Simulation summary

CdAl4P4Se [R3m], (11-20) surface | r2SCAN meta-GGA | specific surface energy: 0.8 J m-2